DFT results

With r2SCAN ΔSCF, we obtain for a Zn atom (with a share of the trapped electrons; neighbours O at 1.94, 2.08 and 2.32 Å; H at 1.75 Å; nearest metal Ga at 2.53 Å; 1.33 Å from the defect) at an O vacancy holding one H (charge -1; as H on metal; the missing O was bonded to 1 In, 1 Ga and 2 Zn; nearest metals Zn at 1.3 Å, Ga at 1.9 Å, Zn at 1.9 Å, In at 2.6 Å and Ga at 3.2 Å) in amorphous InGaZnO4 (cooled at 3 K/ps) (remark: not checked against measurements; a learned potential made the glass; it may ionize in a larger cell; metals trap two of the electrons, and in HSE06 such forms are almost never as stable as charge +1; without the cell's charged background, about 0.2 eV higher per unit of positive charge) a core-level Zn 2p binding-energy shift (relative to its element's mean in the defect-free film) of -0.02 eV.

Calculations on a Zn atom (bonded to 4 O at 1.92 to 2.21 Å; 2.6 Å from the defect's centre; 6.2 Å into the amorphous InGaZnO4 from the interface) at an O vacancy with added F (charge +1; 6.4 Å into the amorphous InGaZnO4 from the interface) in a stack of all-amorphous SiO₂-on-InGaZnO₄ stack with HSE06 ΔSCF (remark: atoms' shifts narrowly missed their lab check; one small model of the interface) yield a core-level Zn 2p binding-energy shift (relative to the same atom without the defect) of 0.67 eV.

With r2SCAN ΔSCF, we obtain for a Zn atom (with a share of the trapped electrons; neighbours O at 1.95 and 2.04 Å; H at 1.74 Å; nearest metal In at 2.57 Å; 1.15 Å from the defect) at an O vacancy holding one H (charge -1; as H on metal; the missing O was bonded to 1 In and 2 Zn; nearest metals Zn at 1.2 Å, In at 1.8 Å, Zn at 2.0 Å, Zn at 3.2 Å and Zn at 3.3 Å) in amorphous In-Ga-Zn-O (In:Ga:Zn = 2:1:3) (remark: not checked against measurements; a learned potential made the glass; it may ionize in a larger cell; metals trap two of the electrons, and in HSE06 such forms are almost never as stable as charge +1; without the cell's charged background, about 0.2 eV higher per unit of positive charge) a core-level Zn 2p binding-energy shift (relative to its element's mean in the defect-free film) of 0.15 eV.

Calculations on a Zn atom (neighbours O at 1.90, 1.92 and 1.92 Å; nearest metal Zn at 3.12 Å; 2.57 Å from the defect) at an O vacancy (charge +2; the missing O was bonded to 1 Ga and 3 Zn; nearest metals Zn at 2.0 Å, Zn at 2.4 Å, Zn at 2.6 Å, Ga at 2.6 Å and Zn at 3.0 Å) in amorphous ternary oxide containing gallium and zinc in a mole ratio of 1 to 5 with HSE06 ΔSCF on r2SCAN geometries (remark: not checked against measurements; a learned potential made the glass; without the cell's charged background, about 0.2 eV higher per unit of positive charge) yield a core-level Zn 2p binding-energy shift (relative to its element's mean in the defect-free film) of 0.80 eV.

With PBEsol ΔSCF on r2SCAN geometries, we obtain for the (Zn_{Ga} + S_{P}) complex in GaP (charge 0, atom: Zn with 3 P at 2.33 Å and 1 S at 2.49 Å, part of the defect) (remark: such values missed their lab check, which had only other elements; one k-point can split like atoms by about 0.3 eV) a core-level Zn 2p binding-energy shift (relative to Zn on Ga's site at charge -1) of 0.54 eV.

With HSE06 ΔSCF on r2SCAN geometries, we obtain for a Zn atom (with a share of the trapped electrons; neighbours O at 1.95, 1.96 and 2.05 Å; nearest metal Ga at 2.65 Å; 1.91 Å from the defect) at an O vacancy holding one H (charge -1; as H on metal; the missing O was bonded to 1 In, 1 Ga and 2 Zn; nearest metals Ga at 1.5 Å, Zn at 1.9 Å, In at 2.0 Å, Zn at 2.7 Å and Zn at 2.8 Å) in amorphous In-Ga-Zn oxide (In:Ga:Zn = 5:1:6) (remark: not checked against measurements; a learned potential made the glass; it may ionize in a larger cell; metals trap two of the electrons, and in HSE06 such forms are almost never as stable as charge +1; without the cell's charged background, about 0.2 eV higher per unit of positive charge) a core-level Zn 2p binding-energy shift (relative to its element's mean in the defect-free film) of 0.25 eV.

Calculations on a Zn atom (with a share of the trapped electrons; neighbours O at 1.93 and 1.97 Å; nearest metal Zn at 2.47 Å; 1.83 Å from the defect) at an O vacancy (charge 0; the missing O was bonded to 5 Zn; nearest metals Zn at 1.7 Å, Zn at 1.8 Å, Zn at 2.0 Å, Zn at 2.1 Å and Zn at 2.5 Å) in amorphous ternary oxide containing indium and zinc in a mole ratio of 1 to 2 with r2SCAN ΔSCF (remark: not checked against measurements; a learned potential made the glass; it may ionize in a larger cell) yield a core-level Zn 2p binding-energy shift (relative to its element's mean in the defect-free film) of 0.13 eV.